Calculations on Ba1 Ge1 Pd1 [P2_13, #198] with PET-OMat-S (machine-learned potential) yield a volume of 27.2 Å³/atom.

Calculations on A15 Nb3Pt [Pm-3n] with PBEsol+DMFT yield a largest lasting moment of a d shell in the paramagnet of 0.184 μB and a largest instantaneous moment of a d shell of 1.738 μB.

With OFR2, we obtain for Ca2Au2AsSb [P3m1] (remark: doubtful: it includes the strain energy of another functional's geometry) a formation energy of -0.86 eV/atom.

With r2SCAN+D3(BJ)-ATM, we obtain for Hf1 O8 Ti2 W1 [Cmmm, #65] a density of states within about 0.4 eV of the Fermi level of 0.536 states/eV per atom.